GGA-PBEsol run on Al3Ga3S6TeSe2 in Cm, monoclinic, (001) in-plane biaxial strain of +1% finished: reciprocal of the direction-averaged inverse hole effective mass = 0.748 m_0, strain energy = 0.908 meV/atom, average of the two in-plane principal stresses (tension taken as positive) = 0.737 GPa
SCAN run on Na2Li2ZrS2O2 in C2/m, monoclinic finished: reciprocal of the direction-averaged inverse hole effective mass = 0.668 m_0
mBEEF run on Mg7Se6Te in R3m finished: reciprocal of the direction-averaged inverse hole effective mass = 0.566 m_0
mBJ run on Ga2Te5 in I4/m, +1% uniaxial strain along [100] (remark: doubtful) finished: reciprocal of the direction-averaged inverse hole effective mass = 0.505 m_0
r²SCAN+D3(BJ) run on C10H12P2O8S2 in P-1 finished: reciprocal of the direction-averaged inverse hole effective mass = 3.600 m_0
GGA-PBEsol run on LiSc2BiO6 in R3, rhombohedral, (0001) in-plane biaxial strain of -2.25% finished: reciprocal of the direction-averaged inverse hole effective mass = 1.757 m_0, strain energy = 10.02 meV/atom, average of the two in-plane principal stresses (tension taken as positive) = -6.130 GPa
rVV10 run on C2Cl4N3P in Cmcm, orthorhombic, +1% biaxial strain parallel to (001), zero out-of-plane strain finished: reciprocal of the direction-averaged inverse hole effective mass = 1.818 m_0, strain energy = 0.475 meV/atom, average of the two in-plane principal stresses (tension taken as positive) = 0.390 GPa
rev-vdW-DF2 run on Hf2S3Se in C2/m finished: reciprocal of the direction-averaged inverse hole effective mass = 0.317 m_0
TM run on wolframite-type scandium orthotantalate, uniaxially strained by +1.2% along [010] (remark: doubtful) finished: reciprocal of the direction-averaged inverse hole effective mass = 3.912 m_0
HISS run on Zr3Pt4Sb4 in I-42m (remark: doubtful) finished: reciprocal of the direction-averaged inverse hole effective mass = 0.494 m_0
optB88-vdW run on r-boron nitride in R3m, rhombohedral, at a pressure of 1.5 GPa (remark: doubtful) finished: reciprocal of the direction-averaged inverse hole effective mass = 0.933 m_0
TASK run on InAl4PSb4 in I-4, tetragonal, at a pressure of 1 GPa finished: reciprocal of the direction-averaged inverse hole effective mass = 0.276 m_0